According to HSE06 hybrid DFT, tetragonal AgPtCuAl$_{5}$ [P4mm] (-0.75% uniaxial strain along [001]) has a density of states within about 0.2 eV of the Fermi energy of 0.244 states/eV per atom.

At the GGA-PBEsol level, rhombohedral Si$_{4}$CSn$_{3}$ [R3m] (at 2 GPa) shows a density of states within about 0.2 eV of the Fermi energy of 0.232 states/eV per atom.

According to SCAN+rVV10, Co5Ni3 [Cmmm] (+0.75% uniaxial strain along [100]) (remark: doubtful: the run may have ended in a false, metastable or unconverged electronic or spin state) has a density of states within about 0.2 eV of the Fermi energy of 0.816 states/eV per atom, a spin polarization P close to the Fermi level of -67.61 % and a largest local spin magnetic moment μ$_{spin}$ of 1.969 μB.

According to HSE06 hybrid DFT, IrIn4 [Im-3m] (on the lattice of CoIn4) has a density of states within about 0.2 eV of the Fermi energy of 0.646 states/eV per atom.

At the HSE06 hybrid DFT level, monoclinic Ta$_{2}$WMo$_{6}$ [C2/m] (-1% uniaxial strain along [001]) shows a density of states within about 0.2 eV of the Fermi energy of 0.385 states/eV per atom, a strain-induced change in total energy of 1.638 meV/atom and a σ$_{uniaxial}$ (tensile > 0) of -3.247 GPa.

According to DFT-LDA, cubic MoTlCl$_{6}$ [Fm-3m] has a density of states within about 0.2 eV of the Fermi energy of 0.979 states/eV per atom, a spin polarization P close to the Fermi level of 95.80 % and a largest local spin magnetic moment μ$_{spin}$ of 0.736 μB.

At the AM05 level, cubic LuVF$_{6}$ [Fm-3m] (remark: doubtful: the average over energy may be far from the value at the Fermi level itself, and can even change the other way) shows a density of states within about 0.2 eV of the Fermi energy of 0.918 states/eV per atom.

At the DFT-LDA level, tetragonal tungsten carbide (WC) [P4/nmm] (+2.25% biaxial strain in the (100) plane) shows a density of states within about 0.2 eV of the Fermi energy of 0.483 states/eV per atom and an average v$_{F}$ of 7.110 10⁵ m/s.

According to rMS-RPBEl, tetragonal Fe$_{2}$Al$_{3}$ [I4/mmm] (remark: doubtful) has a density of states within about 0.2 eV of the Fermi energy of 0.837 states/eV per atom.

At the TPSS level, In2AsSb [P4/nmm] (started as Pmmn) (remark: doubtful) shows a density of states within about 0.2 eV of the Fermi energy of 0.342 states/eV per atom.

At the r2SCAN meta-GGA level, orthorhombic CaPdAg [Imma] shows a density of states within about 0.2 eV of the Fermi energy of 0.309 states/eV per atom.

At the r²SCAN+rVV10 level, Ni3P2 [P-4m2] shows a density of states within about 0.2 eV of the Fermi energy of 0.709 states/eV per atom.

At the GW (G0W0@PBE) level, MnV [Pm-3m] shows a density of states within about 0.2 eV of the Fermi energy of 0.497 states/eV per atom and an average v$_{F}$ of 3.107 10⁵ m/s.

At the HSE06 hybrid DFT level, cubic ScPtAuAl [F-43m] shows a density of states within about 0.2 eV of the Fermi energy of 0.379 states/eV per atom, an average v$_{F}$ of 8.697 10⁵ m/s, a single-crystal elastic constant C11 of 171.4 GPa, a single-crystal elastic constant C12 of 133.7 GPa and a single-crystal elastic constant C44 of -14.05 GPa.

At the optB88-vdW level, WC-type ruthenium monoboride shows a density of states within about 0.2 eV of the Fermi energy of 0.291 states/eV per atom and an average v$_{F}$ of 6.384 10⁵ m/s.

According to SCAN+rVV10, trigonal NbMo$_{2}$S$_{3}$Se$_{3}$ [P3m1] has a density of states within about 0.2 eV of the Fermi energy of 0.300 states/eV per atom.

According to rVV10, tetragonal Mn$_{4}$Pd$_{3}$Ni [I4/mmm] (on the lattice of Mn4Co3Ni) has a density of states within about 0.2 eV of the Fermi energy of 0.832 states/eV per atom, a spin polarization P close to the Fermi level of -38.38 %, a largest local spin magnetic moment μ$_{spin}$ of 3.494 μB, a spin-orbit-induced magnetic anisotropy energy (positive for an easy axis) of 0.007 meV/atom, a K$_{u}$ of 0.098 MJ/m³ and an orbital magnetic moment of the most magnetic element of 0.016 μB.

At the HSE06 hybrid DFT level, L21 Ni$_{2}$CuSn (-2% biaxial strain in the (111) plane) shows a density of states within about 0.2 eV of the Fermi energy of 0.357 states/eV per atom, an average v$_{F}$ of 9.230 10⁵ m/s, a strain-induced change in total energy of 10.60 meV/atom and a mean in-plane stress σ$_{∥}$ (positive = tensile) of -6.742 GPa.

According to BLYP, Ti4NiGaN2 [P-6m2] (-1.5% uniaxial strain along [1-100]) has a density of states within about 0.2 eV of the Fermi energy of 0.733 states/eV per atom.

According to HSE06 hybrid DFT, tetragonal AlNb$_{4}$Mo$_{5}$ [P4/mmm] has a density of states within about 0.2 eV of the Fermi energy of 0.467 states/eV per atom.

According to GGA-PBEsol, rhombohedral Ti$_{2}$Pt$_{3}$Rh$_{3}$ [R-3m] (on the lattice of Ti2Zn3Rh3) has a density of states within about 0.2 eV of the Fermi energy of 0.534 states/eV per atom.

According to DFT-LDA, orthorhombic Pd$_{4}$Ag$_{2}$Hg [Immm] has a density of states within about 0.2 eV of the Fermi energy of 0.701 states/eV per atom.

At the GGA-PBEsol level, rhombohedral VWZr$_{2}$C$_{4}$ [R-3m] shows a density of states within about 0.2 eV of the Fermi energy of 0.380 states/eV per atom.

At the optB88-vdW level, Sn2Se [P63/mmc] (remark: doubtful) shows a density of states within about 0.2 eV of the Fermi energy of 0.466 states/eV per atom.